compound & symmetry & system & method & remark & result \\
\hline
NiMgAs & F-43m & - & DFT (r2SCAN) & - & formation energy -0.45 eV atom⁻¹ \\
MgCd3Se4 & P21/m & - & DFT (r2SCAN) & - & density 6.269 g cm⁻³; average distance from each atom to its closest neighbor 2.795 Å; a-axis length 6.911 Å; lattice constant b 3.987 Å; c lattice constant 13.23 Å; conventional-cell β 100.0 ° \\
Ta4Nb5 & I4/mmm & - & DFT (LDA) & doubtful: it includes the strain energy of another functional's geometry & formation energy 0.02 eV atom⁻¹ \\
SbS2 & C2/m & - & r2SCAN+D3(BJ) & - & V/N 25.0 Å^3/atom \\
Ga5AlP4As2 & Cm & - & DFT-PBEsol & - & V/N 21.0 Å^3/atom \\
NaHg2GaS4 & C2 & - & PET-OMat-S (machine-learned potential) & - & energy difference ΔE with respect to the I-42m ordered configuration 20.83 meV atom⁻¹ \\
carbon dioxide & P42/mnm & - & DFT (r2SCAN) & - & formation energy 0.13 eV atom⁻¹ \\
Nb2CN & P-3m1 & -0.75% biaxial strain in the (10-10) plane & rev-vdW-DF2 & - & computed energy gap 0.00 eV \\